compound; symmetry; functional; conduction-band density-of-states effective mass [m_0]; conduction-band effective DOS at 300 K [cm⁻³]; energy of the next conduction band above the lowest one [eV]; mh* [m_0]; hole density-of-states effective mass [m_0]; effective density of states for holes at T = 300 K [cm⁻³]
SrHfTe3; C2/m; r²SCAN+rVV10; 0.67; 1.4e+19; 0.31; 0.43; 0.60; 1.2e+19
Cs₃AuF₂; Pmc2₁; r²SCAN+rVV10; 1.1; 2.9e+19; 0.48; 1.1; 2.1; 7.6e+19